Calculations on PtPdNi$_2$Ge$_4$ (platinum palladium nickel germanide) (Pm, No. 6) with r²SCAN yield a mean separation ⟨d⟩ between germanium and its 6 closest neighbors of 2.501 Å.

With rev-vdW-DF2, we obtain for SiGe2Sb3Te9 (Cm) a mean separation ⟨d⟩ between germanium and its 6 closest neighbors of 2.970 Å and a mean separation ⟨d⟩ between silicon and its 6 closest neighbors of 2.863 Å.

Calculations on Sn$_4$Pb$_3$GeSe$_2$Te$_6$ (Pm, No. 6) with GGA-PBEsol yield a mean separation ⟨d⟩ between germanium and its 6 closest neighbors of 2.966 Å and a mean separation ⟨d⟩ between lead and its 6 closest neighbors of 3.182 Å.

Calculations on Co$_4$Si$_3$Ge (Cm, No. 8) with r²SCAN yield a mean separation ⟨d⟩ between germanium and its 6 closest neighbors of 2.409 Å and a mean separation ⟨d⟩ between silicon and its 6 closest neighbors of 2.328 Å.